compound  case  method  remark  result
BPSG dielectric containing three boron and two phosphorus atoms per 14 silicon atoms (represented by Si28B6P4O75)  one H2O molecule, static geometry at the minimum-energy site of one simulation cell, centre 2.32 Å from the closest atom of the guest-free glass, closest contact H···O = 1.54 Å  r²SCAN+rVV10  the glass is a bond-switching model  overall charge on the molecule by Bader partitioning -0.01 e; maximum intramolecular bond length d_max 1.004 Å; maximum atomic displacement of the glass 0.50 Å; glass-network distortion energy ΔE_dist 1.47 eV
amorphous phase of SiO2  one N2 molecule, at the saddle point of the hop through one cell's limiting aperture, a ring window of 8 Si and 8 O atoms, centered 2.04 Å from the closest atom of the undeformed glass, nearest contact N–O 2.59 Å  r²SCAN+rVV10  a learned potential made the glass  overall charge on the molecule by Bader partitioning -0.02 e; molecular bond distance d_mol 1.111 Å; maximum atomic displacement of the glass 0.57 Å; glass-network distortion energy ΔE_dist 0.53 eV
amorphous Si4O5N2  one N2 molecule, at one cell's lowest site, centred 3.06 Å from the nearest atom of the undisturbed glass, closest contact N to O 2.93 Å, at rest  r²SCAN+rVV10  a learned potential made the glass  overall charge on the molecule by Bader partitioning -0.01 e; molecular bond distance d_mol 1.112 Å; maximum atomic displacement of the glass 0.03 Å; glass-network distortion energy ΔE_dist 0.01 eV
Si40O70 model of amorphous SiOₓ with x = 1.75  one H2 molecule, static geometry at the minimum-energy site of one simulation cell, centre 3.08 Å from the closest atom of the guest-free glass, closest contact H···O = 2.73 Å  r²SCAN+rVV10  the glass is a bond-switching model  overall charge on the molecule by Bader partitioning 0.00 e; molecular bond distance d_mol 0.746 Å; maximum atomic displacement of the glass 0.07 Å; glass-network distortion energy ΔE_dist 0.00 eV
fluorinated silica glass (SiOF) at 7 at.% F (simulated as Si36F8O68)  one Cl2 molecule, static geometry at the minimum-energy site of one simulation cell, centre 3.03 Å from the closest atom of the guest-free glass, closest contact Cl···O = 2.97 Å  r²SCAN+rVV10  the glass is a bond-switching model  overall charge on the molecule by Bader partitioning 0.02 e; molecular bond distance d_mol 1.983 Å; maximum atomic displacement of the glass 0.25 Å; glass-network distortion energy ΔE_dist 0.06 eV
amorphous carbon-doped silicon oxide (SiCOH) with a methyl/Si molar ratio of two thirds (represented by Si27C18O45H54)  one CO molecule, static geometry at the minimum-energy site of one simulation cell, centre 2.99 Å from the closest atom of the guest-free glass, closest contact C···H = 2.83 Å  r²SCAN+rVV10  the glass is a bond-switching model  overall charge on the molecule by Bader partitioning -0.01 e; molecular bond distance d_mol 1.137 Å; maximum atomic displacement of the glass 0.23 Å; glass-network distortion energy ΔE_dist 0.00 eV
amorphous SiOCN with 11 at.% H (Si40O40N18C10H14 model)  one N2 molecule, at one cell's bottleneck, in a ring of 10 Si, 2 C, 2 N and 6 O atoms, centred 2.19 Å from the nearest atom of the undisturbed glass, closest contact N to H 2.31 Å, at the transition state  r²SCAN+rVV10  the glass is a bond-switching model; for the intact gas, which may also react with the glass  overall charge on the molecule by Bader partitioning -0.04 e; molecular bond distance d_mol 1.112 Å; maximum atomic displacement of the glass 0.23 Å; glass-network distortion energy ΔE_dist 0.25 eV
organosilicate glass (SiCOH) with CH3/Si = 1/3 (Si30C10O55H30 model)  one Cl2 molecule, static geometry at the minimum-energy site of one simulation cell, centre 2.6 Å from the closest atom of the guest-free glass, closest contact Cl···H = 2.91 Å  r²SCAN+rVV10  the glass is a bond-switching model  overall charge on the molecule by Bader partitioning -0.01 e; molecular bond distance d_mol 1.990 Å; maximum atomic displacement of the glass 0.16 Å; glass-network distortion energy ΔE_dist 0.01 eV
hydrogenated amorphous silicon, with 10% H (modelled as H12Si108)  one N2 molecule, at one cell's lowest site, centred 2.61 Å from the nearest atom of the undisturbed glass, closest contact N to H 2.57 Å, at rest  r²SCAN+rVV10  a learned potential made the glass; for the intact gas, which may also react with the glass  overall charge on the molecule by Bader partitioning -0.07 e; molecular bond distance d_mol 1.114 Å; maximum atomic displacement of the glass 0.08 Å; glass-network distortion energy ΔE_dist 0.01 eV
amorphous phase of HfSiO4  one N2 molecule, static geometry at the minimum-energy site of one simulation cell, centre 2.74 Å from the closest atom of the guest-free glass, closest contact N···O = 2.69 Å  r²SCAN+rVV10  a learned potential made the glass  overall charge on the molecule by Bader partitioning -0.03 e; molecular bond distance d_mol 1.113 Å; maximum atomic displacement of the glass 0.11 Å; glass-network distortion energy ΔE_dist 0.05 eV
SiO2 (amorphous, Si:OH = 6:1, model formula Si36O75H6)  one triplet O2 molecule, transition state with a closest contact of 2.64 Å between two O atoms, at the bottleneck of one cell, centered 2.37 Å from the nearest atom of the glass before insertion  r²SCAN+rVV10  the glass is a bond-switching model; the search can miss sites where the gas takes an electron or reacts  overall charge on the molecule by Bader partitioning -0.03 e; guest-to-free-molecule spin moment ratio 0.99; molecular bond distance d_mol 1.226 Å; maximum atomic displacement of the glass 0.22 Å; glass-network distortion energy ΔE_dist 0.09 eV
amorphous phase of GeS2  one H2 molecule, static geometry at the minimum-energy site of one simulation cell, centre 3.12 Å from the closest atom of the guest-free glass, closest contact H···S = 2.98 Å  r²SCAN+rVV10  a learned potential made the glass  overall charge on the molecule by Bader partitioning -0.02 e; molecular bond distance d_mol 0.749 Å; maximum atomic displacement of the glass 0.14 Å; glass-network distortion energy ΔE_dist 0.01 eV
amorphous phase of Al2O3  one N2 molecule, static geometry at the minimum-energy site of one simulation cell, centre 2.35 Å from the closest atom of the guest-free glass, closest contact N···Al = 2.20 Å  r²SCAN+rVV10  a learned potential made the glass; for the intact gas, which may also react with the glass  overall charge on the molecule by Bader partitioning -0.16 e; molecular bond distance d_mol 1.112 Å; maximum atomic displacement of the glass 0.36 Å; glass-network distortion energy ΔE_dist 0.48 eV
silicon oxycarbide (amorphous, 9 at% C, 0 at% H, model formula Si42C10O64)  one HF molecule, static geometry at the minimum-energy site of one simulation cell, centre 2.59 Å from the closest atom of the guest-free glass, closest contact H···O = 1.71 Å  r²SCAN+rVV10  the glass is a bond-switching model; for the intact gas, which may also react with the glass  overall charge on the molecule by Bader partitioning -0.03 e; molecular bond distance d_mol 0.949 Å; maximum atomic displacement of the glass 0.07 Å; glass-network distortion energy ΔE_dist 0.05 eV
amorphous phase of Zr2Al2O7  one H2O molecule, static geometry at the minimum-energy site of one simulation cell, centre 2.08 Å from the closest atom of the guest-free glass, closest contact H···O = 1.44 Å  r²SCAN+rVV10  a learned potential made the glass; for the intact gas, which may also react with the glass  overall charge on the molecule by Bader partitioning -0.03 e; maximum intramolecular bond length d_max 1.039 Å; maximum atomic displacement of the glass 0.42 Å; glass-network distortion energy ΔE_dist 0.86 eV
organosilicate glass (SiCOH) with CH2 as a quarter of its bridges (modelled as Si32C16O48H32)  one N2 molecule, at one cell's lowest site, centred 3.25 Å from the nearest atom of the undisturbed glass, closest contact N to H 2.98 Å, at rest  r²SCAN+rVV10  the glass is a bond-switching model  overall charge on the molecule by Bader partitioning -0.01 e; molecular bond distance d_mol 1.112 Å; maximum atomic displacement of the glass 0.05 Å; glass-network distortion energy ΔE_dist 0.00 eV
phosphosilicate glass with one P to eight Si (modelled as Si32P4O74)  one HF molecule, at one cell's bottleneck, in a ring of 7 Si, 2 P and 9 O atoms, centred 2.3 Å from the nearest atom of the undisturbed glass, closest contact H to O 1.70 Å, at the transition state  r²SCAN+rVV10  the glass is a bond-switching model  overall charge on the molecule by Bader partitioning -0.04 e; molecular bond distance d_mol 0.946 Å; maximum atomic displacement of the glass 0.31 Å; glass-network distortion energy ΔE_dist 0.16 eV
amorphous SiBCN with 8 at.% H (Si28B24N54C8H10 model)  one CH4 molecule, at one cell's bottleneck, in a ring of 4 Si, 3 B and 7 N atoms, centred 1.54 Å from the nearest atom of the undisturbed glass, closest contact H to B 1.56 Å, at the transition state  r²SCAN+rVV10  the glass is a bond-switching model; for the intact gas, which may also react with the glass  overall charge on the molecule by Bader partitioning -0.04 e; maximum intramolecular bond length d_max 1.105 Å; maximum atomic displacement of the glass 0.98 Å; glass-network distortion energy ΔE_dist 1.72 eV
amorphous phase of Ga2O3  one H2 molecule, at the saddle point of the hop through one cell's limiting aperture, a ring window of 5 Ga and 5 O atoms, centered 1.83 Å from the closest atom of the undeformed glass, nearest contact H–O 1.72 Å  r²SCAN+rVV10  a learned potential made the glass; bonds of the glass change; for the intact gas, which may also react with the glass  overall charge on the molecule by Bader partitioning -0.02 e; molecular bond distance d_mol 0.758 Å; maximum atomic displacement of the glass 0.47 Å; glass-network distortion energy ΔE_dist 0.44 eV
amorphous phase of InGaZnO4  one H2 molecule, single-cell bottleneck, center-to-nearest-atom distance 1.51 Å in the pristine glass, closest approach 1.86 Å between H and O, evaluated at the transition state  r²SCAN+rVV10  a learned potential made the glass; bonds of the glass change; for the intact gas, which may also react with the glass; the gas reacts beyond the saddle  overall charge on the molecule by Bader partitioning -0.02 e; molecular bond distance d_mol 0.768 Å; maximum atomic displacement of the glass 0.87 Å; glass-network distortion energy ΔE_dist 0.90 eV
hydrogenated a-SiCN containing 21 atom % H (Si46N32C26H28 supercell)  one N2 molecule, at one cell's bottleneck, in a ring of 11 Si, 5 C and 6 N atoms, centred 1.77 Å from the nearest atom of the undisturbed glass, closest contact N to H 2.08 Å, at the transition state  r²SCAN+rVV10  the glass is a bond-switching model; for the intact gas, which may also react with the glass; the top is approximate, as no saddle converged  overall charge on the molecule by Bader partitioning -0.05 e; molecular bond distance d_mol 1.112 Å; maximum atomic displacement of the glass 0.62 Å; glass-network distortion energy ΔE_dist 0.36 eV
hydrogenated silicon nitride glass (SiN:H, H atomic fraction 20%) represented by Si44N62H26  one H2 molecule, at rest in the deepest energy well of a single cell, centered 2.37 Å from the closest atom of the undisturbed matrix, with a closest H–H contact of 2.38 Å  r²SCAN+rVV10  the glass is a bond-switching model  overall charge on the molecule by Bader partitioning -0.01 e; molecular bond distance d_mol 0.749 Å; maximum atomic displacement of the glass 0.03 Å; glass-network distortion energy ΔE_dist 0.00 eV
amorphous phase of MgSiO3  one H2 molecule, at the transition state in one cell's bottleneck window, ringed by 4 magnesium, 1 silicon and 5 oxygen atoms, centered 1.81 Å from the nearest atom of the unperturbed matrix, closest approach 1.87 Å between hydrogen and oxygen  r²SCAN+rVV10  a learned potential made the glass; bonds of the glass change; counted from a lower form of the glass  overall charge on the molecule by Bader partitioning -0.07 e; molecular bond distance d_mol 0.750 Å; maximum atomic displacement of the glass 0.99 Å; glass-network distortion energy ΔE_dist 0.38 eV
amorphous hydrogenated silicon carbide (a-SiC:H) containing 42 at.% hydrogen (Si40C44H60 model)  one HCl molecule, transition state with a closest contact of 0.96 Å between two H atoms, at the bottleneck of one cell, centered 1.48 Å from the nearest atom of the glass before insertion  r²SCAN+rVV10  the glass is a bond-switching model; for the intact gas, which may also react with the glass; the gas reacts beyond the saddle  overall charge on the molecule by Bader partitioning -0.26 e; molecular bond distance d_mol 1.466 Å; maximum atomic displacement of the glass 1.16 Å; glass-network distortion energy ΔE_dist 1.63 eV
Si44O66 model of amorphous SiOₓ with x = 1.5  one H2O molecule, static geometry at the minimum-energy site of one simulation cell, centre 2.69 Å from the closest atom of the guest-free glass, closest contact H···O = 1.88 Å  r²SCAN+rVV10  the glass is a bond-switching model  overall charge on the molecule by Bader partitioning 0.01 e; maximum intramolecular bond length d_max 0.974 Å; maximum atomic displacement of the glass 0.06 Å; glass-network distortion energy ΔE_dist 0.06 eV
amorphous phase of Al2SiO5  one triplet O2 molecule, static geometry at the minimum-energy site of one simulation cell, centre 2.38 Å from the closest atom of the guest-free glass, closest contact O···Al = 2.54 Å  r²SCAN+rVV10  a learned potential made the glass; bonds of the glass change; the search can miss sites where the gas takes an electron or reacts; counted from a lower form of the glass  overall charge on the molecule by Bader partitioning -0.09 e; guest-to-free-molecule spin moment ratio 0.97; molecular bond distance d_mol 1.228 Å; maximum atomic displacement of the glass 0.65 Å; glass-network distortion energy ΔE_dist 0.20 eV
amorphous phase of AlN  one H2O molecule, static geometry at the minimum-energy site of one simulation cell, centre 2.48 Å from the closest atom of the guest-free glass, closest contact H···N = 1.62 Å  r²SCAN+rVV10  a learned potential made the glass; bonds of the glass change; for the intact gas, which may also react with the glass  overall charge on the molecule by Bader partitioning -0.19 e; maximum intramolecular bond length d_max 1.028 Å; maximum atomic displacement of the glass 0.69 Å; glass-network distortion energy ΔE_dist 1.02 eV; residual network strain energy once the penetrant is removed 0.14 eV